With rev-vdW-DF2//r2SCAN+rVV10, we obtain for the reaction O-H* + ZrI4 → O-ZrI3* + HI (first ligand exchange) on hydroxylated α-Al2O3(0001) (15.3 bridging OH nm⁻²) (1.37 nm² supercell) (remark: not checked against measurements) a reactant Ead (negative for exothermic adsorption) of -2.65 eV, a ΔE from infinitely separated reactants to infinitely separated products of -1.26 eV, a reaction energy at the best site found, after byproduct desorption and relative to the separated reactants of -1.87 eV, an energy of the adsorbed products relative to the separated reactants, prior to desorption of -1.73 eV and a desorption energy of the gas-phase product of 0.47 eV.

With r2SCAN+rVV10, we obtain for the reaction H2O → OH* + H* (dissociative adsorption) on bare Cu(111) (0.88 nm² cell) (remark: not checked against measurements) a pre-reaction adsorption energy, negative when bound of -0.43 eV, a ΔE_rxn from the separated reactants to the product of -0.57 eV and a product energy referenced to the separated reactants, at the energetically preferred site found of -0.64 eV.

With HSE06-D3(BJ)//r2SCAN+rVV10 with a ωB97M-V cluster correction, we obtain for the reaction GeCl4(g) + H* → GeCl3* + HCl(g) (exchange with a surface group; the two bonds swap partners) at a surface Ge atom on H-covered Ge(110) (1.36 nm² surface cell) (remark: not checked against measurements) a pre-reaction adsorption energy, negative when bound of -0.41 eV, a reaction energy after desorption of the gaseous product, relative to the separated reactants of -0.30 eV, a ΔE_rxn from the separated reactants to the adsorbed products, prior to desorption of -0.54 eV and a desorption energy of the gaseous product of 0.24 eV.

Calculations on the reaction O-H* + VCp2 → O-V(C5H5)* + CpH (first ligand exchange) on hydroxylated (101) surface of α-cristobalite SiO2, 4.9 OH nm⁻², all single silanols (1.63 nm² surface cell) with RPBE//r2SCAN+rVV10 (remark: not checked against measurements) yield a pre-reaction adsorption energy, negative when bound of 0.30 eV and an E(separated products, best site found) − E(separated reactants) of 0.77 eV.

With HSE06-D3(BJ)//r2SCAN+rVV10, we obtain for the etch step (*N)SiF3 + HF(g) → *NH + SiF4(g) (HF breaking the last Si-N back bond, with a neighbouring group of the surface as the proton's relay; once the site has reacted with 2 HF) on non-crystalline Si3N4 with surface concentrations [NH2] = 4.3 nm⁻² and [NH] = 4.3 nm⁻² (reacting Si initially has nearest neighbors F at 1.57, 1.58 and 1.59 Å and N at 1.68 Å and loses its bond to the one at 1.68 Å, 1.16 nm² cell) (remark: not checked against measurements; one patch of a glass that a learned potential made; one site of one small amorphous model; the reference surface relaxed to a lower form; the surface is metastable, as it has a lower form) an initial-state adsorption energy Ead (negative for binding) of -0.76 eV and an E(separated products) − E(separated reactants) at the best site found of -0.67 eV.

Calculations on the reaction Si-H* + AlMe3 → Si-Me* + AlHMe2 (ligand's swap with surface hydrogen) on Si(100)-(2×1), with one H on each dimer atom (1.18 nm² cell) with RPBE//r2SCAN+rVV10 (remark: not checked against measurements) yield a reactant Ead (negative for exothermic adsorption) of 0.22 eV, a ΔE from infinitely separated reactants to infinitely separated products of 0.15 eV, a reaction energy at the best site found, after byproduct desorption and relative to the separated reactants of 0.10 eV, an energy of the adsorbed products relative to the separated reactants, prior to desorption of 0.55 eV and a desorption energy of the gas-phase product of -0.40 eV.

With HSE06-D3(BJ)//r2SCAN+rVV10, we obtain for the etch step NF3(g) → 2 F (each on 1 Ti) + NF (on 1 O), with the surface's Ti-O parted (NF3 breaking its N-F bond) on bare rutile TiO2(110) (1.15 nm² cell) (remark: not checked against measurements; sensitive to the slab's thickness) a binding energy of the reactant on the surface before reaction (negative if bound) of -0.39 eV and a ΔE from the separated reactants to the product of -3.68 eV.

With HSE06-D3(BJ)//r2SCAN+rVV10, we obtain for the etch step HF(g) → F (on 1 Ta) + H (on 1 OH) (HF splitting its H-F bond, starting over Ta and O) on amorphous Ta2O5 with a surface OH density of 4.7 nm⁻² (1.27 nm² surface cell) (remark: not checked against measurements; one patch of a glass that a learned potential made; the surface is metastable, as it has a lower form) an initial-state adsorption energy Ead (negative for binding) of -0.95 eV, a reaction energy ΔEr (product relative to isolated reactants) of -0.58 eV and an energy change for the same dissociation from isolated reactants to the lowest-energy product found, in any bonding arrangement of -1.08 eV.